Task: estimate the PBEsol on r²SCAN+rVV10 geometries result for an unsupported (001) nanosheet comprising 6 cationic layers of orthorhombic Pca21-ZrO2 (polar axis c, with 1 × (3 O replaced by 2 N) on each face per 27 Å² cell, faces named by its polarization as cut) (remark: not checked against measurements).
Answer: energy of the parent bulk crystal relative to the bulk monoclinic (P21/c) phase 52.3 meV per cation

Task: estimate the DFT (r2SCAN) result for an O atom (bonded to 3 In and 1 Zn; 3.97 Å from the defect) at an O vacancy (charge +2; the missing O was bonded to 2 In, 1 Ga and 1 Zn; nearest metals Ga at 2.3 Å, In at 2.3 Å, In at 2.5 Å, Zn at 2.7 Å and In at 3.6 Å) in amorphous In-Ga-Zn oxide (In:Ga:Zn = 4:1:1) (remark: not checked against measurements; a learned potential made the glass; includes a lasting rearrangement of the glass; without the cell's charged background, about 0.2 eV higher per unit of positive charge; with the core hole its sign may differ).
Answer: initial-state ΔBE(O 1s) vs. the O mean in the defect-free film 0.13 eV and defect-induced initial-state shift in the O 1s binding energy of the same atom 0.17 eV

Q: What does DFT (LDA) give for Pca2₁ HfO2 with 9.38% Mg on cation sites, compensated by vacancies on 4.69% of O sites (0 GPa, Hf29Mg3O61 quasirandom supercell, single configuration)?
A: The ⟨ε^S⟩, static relative permittivity is 24.9, the static dielectric tensor component ε11 at fixed strain, with 1 along the long axis a is 20.3, the static relative permittivity εr along the b axis at constant strain is 23.9 and the static k value along the polar c axis at fixed strain is 30.5.

Task: estimate the HSE06 on r²SCAN geometries result for a Ga atom (bonded to 4 O; to 5 O without the defect; 2.28 Å from the defect) at an O vacancy (charge +2; the missing O was bonded to 2 Ga and 2 Zn; nearest metals Zn at 2.1 Å, Ga at 2.3 Å, Ga at 2.4 Å, Zn at 2.4 Å and Ga at 2.9 Å) in low-density a-InGaZnO4 (ρ = 5.53 g/cm³) (remark: such values missed their lab check; a learned potential made the glass).
Answer: C_Q (e²qQ/h) of ⁷¹Ga 31.8 MHz